{"compound": "YAuBi2", "space_group": "P4/nmm", "system": "(100) surface, 9.2 Å film", "method": "DFT (r2SCAN)", "remark": "doubtful: it includes the strain energy of another functional's geometry", "surface energy [J/m2]": 0.64}